Calculated properties

[transition-state theory on rev-vdW-DF2//r2SCAN+rVV10] amorphous SiO2 with 4.1 OH per nm², reaction O-H* + MoO2Cl2 → O-MoO2Cl* + HCl at a full inhibitor layer of 1,3-diisopropylimidazol-2-ylidene (bound by IiPr + H* → C9H17N2*; 0.7 per nm²), 1.45 nm² cell, gas at 10 Pa (remark: not checked against measurements; from a constrained structure, not a true saddle; one patch of a glass that a learned potential made; the slab has a lower form; with estimated vibrations): log10 of the net rate per site in s⁻¹ at 250 °C, ignoring competing reactions = 3.1, log10 of the net rate per site in s⁻¹ at 400 °C, ignoring competing reactions = 2.4, log10 of the net rate per site in s⁻¹ at 550 °C, ignoring competing reactions = 2.0
[transition-state theory on r2SCAN+rVV10] a-Al2O3 (7.2 OH/nm²), reaction O-H* + MoCl5 → O-MoCl4* + HCl at a full inhibitor layer of iodoethane (bound by EtI + H* → C2H5* + HI; 4.5 per nm²), less one molecule per cell,, 1.11 nm² periodic slab, gas held at 10 Pa (remark: not checked against measurements; one patch of a glass that a learned potential made; the slab has a lower form; with estimated vibrations): log10 of the net rate per site in s⁻¹ at 250 °C, ignoring competing reactions = -0.2, log10 of the net rate per site in s⁻¹ at 400 °C, ignoring competing reactions = -0.5, log10 of the net rate per site in s⁻¹ at 550 °C, ignoring competing reactions = -0.5
[transition-state theory on optB88-vdW//r2SCAN+rVV10] W(110) (clean surface), reaction Hf(NMe2)4 → C8H23HfN4* + H* (by C-H scission; Hf(NMe2)4 = tetrakis(dimethylamido)hafnium) at a full inhibitor layer of C6H6 (bound by C6H6 → C6H5* + ½ H2; 2.7 per nm²), 1.48 nm² periodic slab, gas held at 10 Pa (remark: not checked against measurements; a product has no bond to the surface, and might desorb; assumes that the H is carried off; with estimated vibrations): log10 of the net rate per site in s⁻¹ at 150 °C, ignoring competing reactions = -11.1, log10 of the net rate per site in s⁻¹ at 250 °C, ignoring competing reactions = -10.3, log10 of the net rate per site in s⁻¹ at 350 °C, ignoring competing reactions = -9.7
[transition-state theory on r2SCAN+rVV10] amorphous Si3N4 with 4.3 NH2 and 4.3 NH per nm², reaction [C2F3O2]* + MoO2Cl2 → Cl* + [C2F3O2]MoO2Cl at a full inhibitor layer of CF3COOH (bound by CF3COOH + NH2* → C2O2F3* + NH3; 3.4 per nm²), 1.16 nm² cell, gas at 10 Pa (remark: not checked against measurements; its edge-sharing tetrahedra may be unusually reactive; one patch of a glass that a learned potential made; the slab has a lower form; with estimated vibrations): log10 of the net rate per site in s⁻¹ at 250 °C, ignoring competing reactions = -13.5, log10 of the net rate per site in s⁻¹ at 400 °C, ignoring competing reactions = -10.7, log10 of the net rate per site in s⁻¹ at 550 °C, ignoring competing reactions = -8.8